Formula, Symmetry, Theory, Remark, "E_mix (ref. Rb2In2As2O and K2In2As2O, both C2/m) [meV atom⁻¹]"
KRbIn2As2O, Cm, MS2, doubtful: it includes the strain energy of another functional's geometry, 1.650